DFT results

When a single Bi adatom on Ti(0001) is calculated with PBEsol (remark: the program warned about an electronic state), the shortest distance to an Ti atom at the most stable adsorption site is 2.78 Å, the height h at the preferred adsorption site, above the top atom of the clean surface is 2.13 Å and the absolute value of the Hirshfeld-projected spin moment on the adatom, most stable site is 0.01 Bohr magnetons.